DFT results

We ran PBEsol+DMFT on PdPbSe (Pca21, no. 29) and found that its largest lasting moment of a d shell in the paramagnet is 0.016 μB, its largest instantaneous moment of a d shell is 0.799 μB and its mass enhancement of the quasiparticles is 1.022.
When BaCoRhAs2 (I-4m2, no. 119) is calculated with PBEsol+DMFT, the largest lasting moment of a d shell in the paramagnet is 0.353 μB, the largest instantaneous moment of a d shell is 1.481 μB and the mass enhancement of the quasiparticles is 1.319.
We ran PBEsol+DMFT on Hf3Zr3FeSe2 (P31m) (2 + 2 superlattice) and found that its largest lasting moment of a d shell in the paramagnet is 0.235 μB, its largest instantaneous moment of a d shell is 1.765 μB and its mass enhancement of the quasiparticles is 1.077.
When LaRuAl3 (Pm-3m) is calculated with PBEsol+DMFT, the largest lasting moment of a d shell in the paramagnet is 0.000 μB, the largest instantaneous moment of a d shell is 1.306 μB and the mass enhancement of the quasiparticles is 1.040.